{"formula": "germanium monosulfide", "sg": "#14", "experiment": "GeS (Pnma): formation enthalpy -69 kJ/mol (298 K)", "xc": "r2SCAN+D4", "formation energy [eV per atom]": -0.3}
{"formula": "Zr2Sb2S7", "sg": "P-3m1", "xc": "r2SCAN+rVV10", "mass density [g/cm3]": 4.15, "E_hull (compound itself excluded from the hull) [meV atom⁻¹]": 51, "atomisation energy per atom [eV per atom]": 4.63}
{"formula": "Ca4Y2Se7", "sg": "P-1", "case": "ion: Ca, by: vacancy", "xc": "the learned potential PET-MAD (on structures that it relaxed and DFT didn't)", "vacancy-mediated Ca migration barrier (MLIP) [eV]": 1.29, "activation energy for calcium migration in all three dimensions by the vacancy mechanism, from a machine-learned interatomic potential [eV]": 1.61}
{"formula": "germanium (dopant: gallium, concentration: 10^19 atoms/cm³, growth temperature: 1000 °C)", "xc": "VASP (PBEsol with hybrid band edges)", "log10 of the free hole concentration p in cm⁻³": 19.00, "dopant chemical potential relative to saturation [eV]": -0.996}
{"formula": "Cs4Sb2O5", "sg": "#8", "xc": "DFT (r2SCAN)", "volume per atom [Å^3/atom]": 27}
{"formula": "Al2O3: α-Al2O3 with 1 F and 2 O added, in charge state −1, structure b815fc", "xc": "Our DFT code (PBEsol)", "relative energy (starting structure = 0) [eV]": 0.23}
{"formula": "PbHgF4", "sg": "#70", "xc": "DFT (r2SCAN)", "mass density [g/cm3]": 8.52, "E_hull (compound itself excluded from the hull) [meV atom⁻¹]": -2, "atomisation energy per atom [eV per atom]": 3.22}
{"formula": "strontium fluoroiodide", "sg": "#129", "xc": "DFT (r2SCAN)", "formation energy [eV per atom]": -3.1}
{"formula": "(110)-oriented SrBeO2 surface", "sg": "#122", "xc": "DFT (r2SCAN)", "surface energy σ [J/m2]": 0.4}
{"formula": "(0001)-oriented ScHf2Po3Te3 surface", "sg": "#162", "xc": "r2SCAN+rVV10", "surface energy σ [J/m2]": 0.2}
{"formula": "BaGeSi3O9", "sg": "#188", "case": "metal: Al", "xc": "DFT (r2SCAN)", "reduction potential vs. Al [V]": 1.43, "theoretical Al capacity of the first reduction plateau [mAh/g]": 245}
{"formula": "ReTeSe", "sg": "P-1", "xc": "r2SCAN+rVV10", "formation energy [eV per atom]": -0.3}
{"formula": "(0001)-oriented rhombohedral yttrium oxychloride surface", "xc": "r2SCAN+rVV10", "ionisation potential from a semi-local functional [eV]": 8.22, "χ (semilocal DFT) [eV]": 3.48}
{"formula": "BaThIr", "sg": "#63", "xc": "r2SCAN+rVV10", "formation energy [eV per atom]": -0.5}
{"formula": "YFe2Ge2", "sg": "#139", "xc": "DFT (r2SCAN)", "max. atomic moment [μB]": 2.77, "μ_0M [T]": 0.74, "absolute value of the spin polarization at E_F [%]": 4, "magnetic energy difference ΔE = E_other − E_FM (lowest-energy other order) [meV per magnetic atom]": 33}
{"formula": "Ca–O in Al16Ga18In2N36", "xc": "VASP (HSE06 on PBE+U geometries)", "trap energy measured from the top of the valence band [eV]": 0.5549, "capture barrier for holes [eV]": 0.00788, "log₁₀ of the hole capture coefficient C_p [cm³/s]": -7.40, "emission energy [eV]": 2.88}
{"formula": "ZrPdAu", "sg": "#43", "xc": "r2SCAN+rVV10", "formation energy [eV per atom]": -0.7}
{"formula": "PbTe3", "sg": "#140", "xc": "r2SCAN+rVV10", "volume per atom [Å^3/atom]": 34}
{"formula": "Pd(100) strained by −2% and exposed to Cu at a flux of 10 ML/s at 485 K", "xc": "PBE hop and exchange barriers with kinetic Monte Carlo", "fraction of atoms that exchange places with seed atoms [%]": 0.2}
{"formula": "LaLu2Cu4", "sg": "Immm", "case": "interstitial H", "xc": "DFT (r2SCAN)", "H binding energy (one added atom) [eV]": 0.77, "volume change on inserting one H atom [Å3]": -1.5, "net cell magnetic moment change ΔM for one added H atom [μB]": 0.00}
{"formula": "(11-20)-oriented Zr3Mo2Ga4 surface", "sg": "#193", "xc": "DFT (r2SCAN)", "work function [eV]": 3.6}
{"formula": "Cs6AcSc(AsO4)4", "sg": "#12", "xc": "DFT (r2SCAN)", "magnetic moment [μB per atom]": 0.0}
{"formula": "Si: silicon with 1 C and 3 O added, and 1 Si removed, structure 5bf772", "xc": "Our DFT code (PBEsol)", "relative energy (starting structure = 0) [eV]": -0.20}
{"formula": "TiC-gated GaN with a 10-monolayer nitride barrier (layer sequence 9×Al, 1×Ga) and In in channel monolayer 4 at strain ε = +0.3%", "xc": "Our DFT code (PBE)", "remark": "planes in order from the GaN", "carrier density per unit area [10¹²/cm²]": 7.44, "mean height of the potential barrier [eV]": 2.30, "minimum nitride-plane buckling [Å]": 0.58, "2DEG depth z_2DEG [Å]": 8.06, "subband energy separation [eV]": 0.952}
{"formula": "SiH2Br(CH3)", "xc": "VASP (PBE-MBD)", "molar lattice energy [kJ mol⁻¹]": 41.5, "volume per mole [cm³/mol]": 67.2}
{"formula": "(101)-oriented CuAl2-type Zr2Ni surface", "case": "no spin", "xc": "DFT (r2SCAN)", "work function [eV]": 3.5}
{"formula": "SiC with 1.2×10¹⁶ cm⁻³ P at +0.44% strain", "xc": "VASP (PBEsol)", "binding energy E_b [meV]": 44.0, "rms radius r_rms [nm]": 2.98, "freeze-out temp. [K]": 115}
{"formula": "NdCdSn", "sg": "Pnma", "xc": "DFT (r2SCAN)", "remark": "4f moments left out", "magnetic moment [μB per atom]": 0.0}
{"formula": "HfVCrGa4", "sg": "#129", "case": "compare: elements", "xc": "DFT-PBEsol", "PBEsol equilibrium volume [Å^3/atom]": 14.55, "E_f (PBEsol) [eV per atom]": -0.306, "largest atomic magnetic moment calculated with the PBEsol functional [μB]": 0.00}
{"formula": "Pr3ZnPO4", "sg": "#166", "xc": "DFT (r2SCAN)", "formation energy [eV per atom]": -2.8}
{"formula": "BaAlO(BO3)", "sg": "Pccn", "xc": "DFT (r2SCAN)", "mass density [g/cm3]": 3.74, "E_hull (compound itself excluded from the hull) [meV atom⁻¹]": 6, "atomisation energy per atom [eV per atom]": 6.42}
{"formula": "BaMo2As2", "sg": "I4/mmm", "xc": "r2SCAN, harmonic", "min. optical phonon freq. at Γ (DFT-r2SCAN, neg. if imag.) [cm⁻¹]": 80, "maximum Γ-point phonon frequency ω_max (r²SCAN, no non-analytic term correction) [cm⁻¹]": 292, "lowest phonon frequency at cell-doubling wave vectors from r2SCAN (negative values denote imaginary modes) [cm⁻¹]": 44, "softest unstable phonon frequency calculated with the r2SCAN functional (negative, or 0 if there is none) [cm⁻¹]": -21, "r²SCAN maximum phonon frequency ω_max [cm⁻¹]": 292}